DFT results

At the r2SCAN meta-GGA level, the Heusler ZrPd$_2$In(110) surface (t$_{film}$ = 9.2 Å) shows a mean nearest-neighbour distance of 2.751 Å, a slab thickness d between the centres of the outermost atoms of 7.081 Å and a minimum atomic pair distance r$_{min}$ of 2.713 Å.

At the HISS level, the Mn$_3$Rh(111) surface [Pm$\bar{3}$m] (t$_{film}$ = 8.2 Å) (remark: doubtful: it includes the strain energy of another functional's geometry) shows a surface energy of 3.11 J m-2.

At the HSE06 hybrid DFT level, neutral $\mathrm{Cd_{i}}$ in Cd$_3$SSe$_2$ [P6$_3$mc] (supercell size: 48 atoms, reference: pure elements) (remark: doubtful: it includes the strain energy of another functional's geometry) shows an E$_f$ of 2.36 eV.

At the DFT-LDA level, $\mathrm{Ir_{Ru}}$ (next to 4 Co, 4 Nb and 4 Ru) in TaNbRu$_3$Co$_3$ [P$\bar{4}$m2] (8.33% Ir doping) shows a density of states N(E) averaged over approximately E$_F$ ± 0.4 eV of 1.120 states/eV per atom.

According to HSE06 hybrid DFT, Li$_8$ZnCdN$_4$ [P2/m] has a calculated bandgap of 1.62 eV.

At the r2SCAN meta-GGA level, $\mathrm{Si_{Ni}}$ in Zr$_3$NiO [Cmcm] (substituted fraction x = 1/6) shows a lattice constant a of 3.381 Å, a lattice parameter b of 10.97 Å, a lattice constant c of 8.706 Å, a mean distance between the dopant and its 6 nearest neighbours of 2.707 Å and a ΔV$_{atom}$/V$_{atom}$ of 0.698 %.

At the r2SCAN meta-GGA level, inverse Heusler Mn$_2$CoSi [F$\bar{4}$3m] (remark: doubtful) shows a mean atomic volume of 11.2 Å³ per atom.

According to r2SCAN meta-GGA, the (11-20) surface of NiCuSb2 [P-3m1] (6.1 Å film) has a density of states N(E) averaged over approximately E$_F$ ± 0.2 eV of 0.490 states/eV per atom.

At the rev-vdW-DF2 level, a sheet of SiSb2Te4 [R-3m] (1 layer) shows a formation energy of 0.01 eV atom⁻¹.

At the r2SCAN meta-GGA level, neutral $\mathrm{Cu_{i}}$ in In$_8$N$_5$P$_3$ [Pm] (32 atoms per supercell) shows a maximum change in position of a host atom of 0.178 Å.

At the PET-OMat-S (machine-learned potential) level, the CdZnS$_2$(010) surface [Pmc2$_1$] (t$_{film}$ = 13.8 Å) shows a surface energy of 0.36 J m-2.

According to GAM, Zr$_3$PtCu$_2$Al$_3$ [P$\bar{6}$2m] has a density of states N(E) averaged over approximately E$_F$ ± 0.2 eV of 0.545 states/eV per atom.

According to DFT (PBEsol), neutral $\mathrm{Sr_{i}}$ in NaSrVF$_6$ [P312] (supercell size: 27 atoms, reference: pure elements) has an E$_f$ of -1.30 eV.

At the r2SCAN meta-GGA level, $\mathrm{Zn_{Ga}}$ in VFe$_6$Ga [P4/mmm] (substituted fraction x = 1/4) (remark: doubtful) shows a density of states N(E) averaged over approximately E$_F$ ± 0.4 eV of 0.578 states/eV per atom, a degree of spin polarisation around E$_F$ of -25.70 %, a net spin magnetisation per cell of 52.55 μ_B and a largest single-site spin moment (m$_{max}$) of 2.714 μ_B.

According to r2SCAN+rVV10, $\mathrm{P_{O}}$ (3-fold site) in β-CoSO$_4$ (substituted fraction x = 1/32) (remark: not the ground state) has a net spin magnetisation per cell of 21 μ_B and a largest single-site spin moment (m$_{max}$) of 2.646 μ_B.

According to HSE06+D3, In$_2$AlTeSe$_2$ [Cm] has a mean nearest-neighbour (NN) distance of aluminum for a coordination number of 4 of 2.611 Å.

At the N12 level, Ac$_2$SiBr$_2$ [P$\bar{3}$m1] shows an effective mass of electrons of 0.30 m_e.

According to DFT-LDA, $\mathrm{Sr_{Ca}}$ in Ca$_2$Pd$_3$Zn [R$\bar{3}$m] (substituted fraction x = 1/8) has a density of states N(E) averaged over approximately E$_F$ ± 0.4 eV of 0.334 states/eV per atom.

According to r2SCAN meta-GGA, Rb substituting for Sr in SrCa3O4 [Pm-3m] (1 in 8) has a lattice constant a of 4.911 Å, a mean distance between the dopant and its 6 nearest neighbours of 2.559 Å and a ΔV$_{atom}$/V$_{atom}$ of 0.591 %.

At the r2SCAN+D3(BJ) level, neutral $\mathrm{V_{Se}}$ (3-fold site) in Te$_3$Se$_4$ [C2/m] (35 atoms per supercell) shows a mean outward displacement of first-shell atoms from the defect site of -0.285 Å and a maximum change in position of a host atom of 1.295 Å.

According to r2SCAN meta-GGA, $\mathrm{W_{Ti}}$ (site 1 of 2) in Ti$_4$TaNb$_3$Ru$_8$ [R$\bar{3}$m] (8.33% W doping) (remark: doubtful: the result may have an error that comes from the set-up or the analysis) has a mean distance between the dopant and its 8 nearest neighbours of 2.772 Å.

At the r2SCAN+D3(BJ)-ATM level, neutral $\mathrm{V_{N}}$ in NaTaN$_2$ [I$\bar{4}$2d] (supercell size: 32 atoms, reference: pure elements) shows an E$_f$ of 4.21 eV.

At the SCAN+rVV10 level, the Ti$_6$ZnAs$_2$(10$\bar{1}$0) surface [P$\bar{6}$2m] (t$_{film}$ = 17.8 Å) shows a density of states N(E) averaged over approximately E$_F$ ± 0.2 eV of 0.930 states/eV per atom.

According to DFT-LDA, the Sc$_2$CoAs(110) surface [Amm2] (t$_{film}$ = 7.8 Å) (remark: doubtful: it includes the strain energy of another functional's geometry) has a surface energy of 1.38 J m-2.